HSE06 on r2SCAN geometries gives an O atom (bonded to 3 Ga; 3.88 Å from the defect) at an O vacancy (charge 0; the missing O was bonded to 4 Ga; nearest metals Ga at 1.2 Å, Ga at 1.7 Å, Ga at 2.2 Å, Ga at 2.5 Å and Ga at 3.5 Å) in am-Ga2O3 (remark: such values missed their lab check; a learned potential made the glass) a NQCC C_Q for ¹⁷O of 4.39 MHz.

LAK on r2SCAN geometries gives an O atom (bonded to 1 In and 2 Ga; 3.58 Å from the defect) at interstitial H (charge -1; as H on metal; nearest metals Ga at 1.6 Å, Ga at 2.7 Å, Zn at 2.7 Å, Zn at 3.0 Å and Zn at 3.3 Å) in amorphous In-Ga-Zn oxide (In:Ga:Zn = 1:2:1) (remark: such values missed their lab check; a learned potential made the glass; usually not the lowest form at this charge) a NQCC C_Q for ¹⁷O of 4.65 MHz.

r2SCAN gives an O atom (neighbours Ga at 1.84 Å (which has 4 O), Ga at 1.88 Å (4 O), Ga at 1.92 Å (5 O); 1.85 Å from the defect) at an O vacancy (charge +2; the missing O was bonded to 2 Ga and 1 Zn; nearest metals Ga at 1.9 Å, Ga at 2.2 Å, Zn at 2.5 Å, Ga at 3.4 Å and Ga at 3.5 Å) in amorphous Ga-Zn oxide (Ga:Zn = 2:1) (remark: such values missed their lab check; a learned potential made the glass) a NQCC C_Q for ¹⁷O of 5.36 MHz and a quadrupolar asymmetry parameter ηQ of 0.48.

r2SCAN gives an O atom (bonded to 3 Ga at 1.81 to 1.97 Å) in amorphous In-Ga-Zn oxide (In:Ga:Zn = 1:4:1) (defect-free, quenched sample 8) (remark: such values missed their lab check; a learned potential made the glass) a NQCC C_Q for ¹⁷O of 4.00 MHz and a quadrupolar asymmetry parameter ηQ of 0.56.

r2SCAN gives an O atom (bonded to 4 Zn at 1.94 to 1.99 Å) in a-In–Ga–Zn–O with cation ratio In:Ga:Zn = 1:1:4 (undefected host, quenched structure no. 6) (remark: such values missed their lab check; a learned potential made the glass; the sign means little, as η is near 1) a NQCC C_Q for ¹⁷O of -2.02 MHz and a quadrupolar asymmetry parameter ηQ of 0.94.

HSE06 on r2SCAN geometries predicts that an O atom (bonded to 2 Ga and 1 Zn; 3.93 Å from the defect) at interstitial H (charge +1; as a hydroxyl; nearest metals Zn at 2.4 Å, Zn at 2.5 Å, Zn at 2.5 Å, Ga at 3.0 Å and Zn at 3.0 Å) in a-GaZnO (Ga:Zn = 1:1) (remark: such values missed their lab check; a learned potential made the glass) has a NQCC C_Q for ¹⁷O of 5.48 MHz.

r2SCAN gives an O atom (bonded to 3 Ga; 3.44 Å from the defect) at interstitial H (charge -1; as H on metal; nearest metals In at 1.8 Å, In at 2.2 Å, In at 2.5 Å, Ga at 3.0 Å and Ga at 3.2 Å) in amorphous In-Ga oxide (In:Ga = 1:1) (remark: such values missed their lab check; a learned potential made the glass; usually not the lowest form at this charge) a NQCC C_Q for ¹⁷O of 5.35 MHz and a quadrupolar asymmetry parameter ηQ of 0.63.

LAK on r2SCAN geometries predicts that an O atom (bonded to 2 In and 2 Ga; 2.61 Å from the defect) at an O vacancy (charge 0; the missing O was bonded to 2 In, 1 Ga and 1 Zn; nearest metals In at 1.7 Å, Ga at 1.8 Å, Zn at 2.2 Å, In at 2.4 Å and In at 3.4 Å) in a-In–Ga–Zn–O with cation ratio In:Ga:Zn = 3:2:1 (remark: such values missed their lab check; a learned potential made the glass) has a NQCC C_Q for ¹⁷O of -1.92 MHz.

r2SCAN predicts that an O atom (neighbours Ga at 1.82 Å (which has 4 O), Zn at 2.08 Å (4 O), Zn at 2.09 Å (4 O), In at 2.26 Å (4 O); 2.1 Å from the defect) at an O vacancy (charge 0; the missing O was bonded to 1 In and 2 Ga; nearest metals In at 1.6 Å, Ga at 1.7 Å, Ga at 2.2 Å, Zn at 3.4 Å and Zn at 3.5 Å) in a-In–Ga–Zn–O with cation ratio In:Ga:Zn = 2:1:1 (remark: such values missed their lab check; a learned potential made the glass) has a NQCC C_Q for ¹⁷O of 2.51 MHz and a quadrupolar asymmetry parameter ηQ of 0.71.

LAK on r2SCAN geometries predicts that an O atom (bonded to 3 Ga; 3.16 Å from the defect) at an O vacancy holding one H (charge -1; as H on metal; the missing O was bonded to 2 Ga and 1 Zn; nearest metals Ga at 1.6 Å, Ga at 1.6 Å, Zn at 2.3 Å, Ga at 2.9 Å and Ga at 3.1 Å) in a-GaZnO (Ga:Zn = 5:1) (remark: such values missed their lab check; a learned potential made the glass; metals trap two of the electrons) has a NQCC C_Q for ¹⁷O of 4.90 MHz.

r2SCAN gives an O atom (bonded to 1 In, 1 Ga and 2 Zn; 2.57 Å from the defect) at an O vacancy holding one H (charge -1; as H on metal; the missing O was bonded to 3 In and 1 Zn; nearest metals Zn at 2.1 Å, In at 2.3 Å, In at 2.5 Å, In at 2.5 Å and In at 2.8 Å) in amorphous InGaZnO4 with a low mass density of 5.53 g cm⁻³ (remark: such values missed their lab check; a learned potential made the glass; it may ionize in a larger cell; metals trap two of the electrons, and in HSE06 such forms are almost never as stable as charge +1) a NQCC C_Q for ¹⁷O of -2.25 MHz and a quadrupolar asymmetry parameter ηQ of 0.32.

HSE06 on r2SCAN geometries gives an O atom (bonded to 1 In and 2 Ga at 1.83 to 2.11 Å) in a-InGaO (In:Ga = 1:2) (undefected host, quenched structure no. 8) (remark: such values missed their lab check; a learned potential made the glass) a NQCC C_Q for ¹⁷O of 5.24 MHz.

LAK on r2SCAN geometries predicts that an O atom (bonded to 4 In; 3.42 Å from the defect) at an O vacancy (charge +2; the missing O was bonded to 3 In; nearest metals In at 2.0 Å, In at 2.1 Å, In at 2.2 Å, In at 3.4 Å and In at 3.6 Å) in am-In2O3 (remark: such values missed their lab check; a learned potential made the glass) has a NQCC C_Q for ¹⁷O of -1.15 MHz.

HSE06 on r2SCAN geometries gives an O atom (bonded to 1 In and 2 Ga; to 3 Ga without the defect; 2.80 Å from the defect) at an O vacancy (charge +2; the missing O was bonded to 1 In and 2 Ga; nearest metals Ga at 2.0 Å, In at 2.0 Å, Ga at 3.0 Å, Ga at 3.1 Å and Ga at 3.5 Å) in a-In–Ga–Zn–O with cation ratio In:Ga:Zn = 2:3:1 (remark: such values missed their lab check; a learned potential made the glass) a NQCC C_Q for ¹⁷O of 5.89 MHz.

HSE06 on r2SCAN geometries gives an O atom (bonded to 1 In and 2 Ga; 2.79 Å from the defect) at interstitial H (charge -1; as H on metal; nearest metals In at 1.8 Å, In at 2.0 Å, Ga at 2.4 Å, Ga at 3.3 Å and Ga at 3.6 Å) in a-InGaO (In:Ga = 2:1) (remark: such values missed their lab check; a learned potential made the glass; usually not the lowest form at this charge; the sign means little, as η is near 1) a NQCC C_Q for ¹⁷O of -3.74 MHz.

HSE06 on r2SCAN geometries predicts that an O atom (bonded to 2 In and 1 Ga; 2.88 Å from the defect) at an O vacancy holding one H (charge -1; as H on metal; the missing O was bonded to 2 In, 1 Ga and 1 Zn; nearest metals Ga at 2.1 Å, In at 2.2 Å, Zn at 2.2 Å, In at 2.4 Å and Zn at 3.2 Å) in a-In–Ga–Zn–O with cation ratio In:Ga:Zn = 1:3:2 (remark: such values missed their lab check; a learned potential made the glass; it may ionize in a larger cell; metals trap two of the electrons, and in HSE06 such forms are almost never as stable as charge +1) has a NQCC C_Q for ¹⁷O of 5.56 MHz.

HSE06 on r2SCAN geometries gives an O atom (bonded to 1 In and 3 Zn; 2.59 Å from the defect) at interstitial H (charge -1; as H on metal; nearest metals In at 1.8 Å, Zn at 2.2 Å, Zn at 2.5 Å, In at 2.7 Å and In at 3.0 Å) in a-InZnO (In:Zn = 2:1) (remark: such values missed their lab check; a learned potential made the glass; usually not the lowest form at this charge; includes a lasting rearrangement of the glass) a NQCC C_Q for ¹⁷O of 1.77 MHz.

HSE06 on r2SCAN geometries predicts that an O atom (bonded to 2 In and 2 Zn; 3.07 Å from the defect) at an O vacancy (charge 0; the missing O was bonded to 2 In and 2 Zn; nearest metals Zn at 1.5 Å, In at 1.9 Å, In at 2.0 Å, Zn at 2.9 Å and Zn at 3.5 Å) in amorphous In-Ga-Zn oxide (In:Ga:Zn = 5:1:3) (remark: such values missed their lab check; a learned potential made the glass; the structure isn't a minimum in HSE06) has a NQCC C_Q for ¹⁷O of 4.62 MHz.

LAK on r2SCAN geometries gives an O atom (bonded to 4 In; to 3 In without the defect; 3.70 Å from the defect) at an O vacancy (charge +2; the missing O was bonded to 2 In and 1 Zn; nearest metals Zn at 1.9 Å, In at 1.9 Å, In at 2.3 Å, In at 3.1 Å and In at 3.2 Å) in amorphous In-Ga-Zn oxide (In:Ga:Zn = 4:1:1) (remark: such values missed their lab check; a learned potential made the glass) a NQCC C_Q for ¹⁷O of 1.98 MHz.

r2SCAN predicts that an O atom (bonded to 1 In and 2 Zn; 3.88 Å from the defect) at an O vacancy (charge 0; the missing O was bonded to 2 In and 1 Zn; nearest metals In at 2.0 Å, Zn at 2.3 Å, In at 2.6 Å, Zn at 2.6 Å and In at 3.0 Å) in a-In–Ga–Zn–O with cation ratio In:Ga:Zn = 2:1:3 (remark: such values missed their lab check; a learned potential made the glass; it may ionize in a larger cell; the sign means little, as η is near 1) has a NQCC C_Q for ¹⁷O of -2.31 MHz and a quadrupolar asymmetry parameter ηQ of 0.91.

LAK on r2SCAN geometries gives an O atom (bonded to 3 In and 1 Zn; 3.76 Å from the defect) at interstitial H (charge -1; as H on metal; nearest metals Zn at 1.7 Å, In at 1.9 Å, Zn at 2.2 Å, In at 2.5 Å and Zn at 2.9 Å) in a-InZnO (In:Zn = 1:3) (remark: such values missed their lab check; a learned potential made the glass; usually not the lowest form at this charge) a NQCC C_Q for ¹⁷O of 2.13 MHz.

LAK on r2SCAN geometries gives an O atom (bonded to 3 Ga; 3.56 Å from the defect) at an O vacancy (charge +2; the missing O was bonded to 1 In and 2 Ga; nearest metals Ga at 2.1 Å, Ga at 2.3 Å, In at 2.4 Å, Ga at 3.1 Å and Ga at 3.2 Å) in a-InGaO (In:Ga = 1:5) (remark: such values missed their lab check; a learned potential made the glass; includes a lasting rearrangement of the glass) a NQCC C_Q for ¹⁷O of 5.34 MHz.

LAK on r2SCAN geometries predicts that an O atom (bonded to 1 Ga and 3 Zn; 3.62 Å from the defect) at an O vacancy with one H 2.3 Å away (charge -1; as H on metal; the missing O was bonded to 2 Ga and 1 Zn; the metals nearest to the vacant site are Ga at 1.6 Å, Ga at 1.8 Å, Zn at 2.5 Å, Zn at 2.9 Å and Zn at 3.3 Å) in a-GaZnO (Ga:Zn = 1:5) (remark: such values missed their lab check; a learned potential made the glass; metals trap two of the electrons, and in HSE06 such forms are almost never as stable as charge +1) has a NQCC C_Q for ¹⁷O of -1.18 MHz.

r2SCAN predicts that an O atom (bonded to 1 In and 3 Zn; 3.97 Å from the defect) at an O vacancy holding one H (charge -1; as H on metal; the missing O was bonded to 2 In and 1 Zn; nearest metals In at 1.7 Å, Zn at 1.8 Å, In at 2.6 Å, Zn at 2.8 Å and In at 3.0 Å) in a-InZnO (In:Zn = 1:5) (remark: such values missed their lab check; a learned potential made the glass; it may ionize in a larger cell; metals trap two of the electrons, and in HSE06 such forms are almost never as stable as charge +1) has a NQCC C_Q for ¹⁷O of 2.48 MHz and a quadrupolar asymmetry parameter ηQ of 0.62.